Computed values

formula; system; functional; remark; result
adsorbed TMA on the clean In0.5Ga0.5As (110) facet; adsorbed as the whole molecule, 0.69 per square nanometre; RPBE-D3//r²SCAN+rVV10; "the same calculation in r2SCAN+rVV10 missed its lab check; the alloy is an ordered stand-in"; adsorption energy with respect to half a free trimethylaluminium dimer -0.57 eV
4-layer stack of BN in Ab Ca Bc Cb stacking; atomic planes listed from the bottom, A/B/C for anions and a/b/c for cations; HSE06 on r²SCAN+rVV10 geometries; not checked against measurements; "fraction of the CBM probability density in layer 1 from the bottom 32 %; fraction of the CBM probability density in layer 2 from the bottom 38 %; fraction of the CBM probability density in layer 3 from the bottom 24 %; fraction of the CBM probability density in layer 4 from the bottom 6 %"